Computed values

ordered LiMg$_{0.5}$Hg$_{0.5}$ (space group P4/mmm) | MACE-MPA-0 (machine-learned potential) | V/N: 19 Å³ per atom
Bi3SbTe6, neutral Te-on-Bi antisite (site 1 of 3) in a sheet, 20-atom cell, from the pure elements | DFT (LDA) | formation energy: 1.1 eV
(100)-oriented Ge$_2$HfPt surface (space group Pmn2$_1$), 7.7-Å-thick slab | DFT-PBEsol | density of states N(E) averaged over approximately E$_F$ ± 0.2 eV: 0.675 states/eV per atom
Mg$_2$O$_3$Zn (space group P-3m1), neutral zinc antisite on the magnesium site, 24-atom cell, chemical potentials of the pure elements | DFT-PBEsol | formation energy: 2.8 eV